Simulation summary

Sc5NO5 (100) surface [C2/m], 14.0 Å thin film / HISS / electronic density of states near the Fermi level (within about 0.2 eV) 0.155 states/eV per atom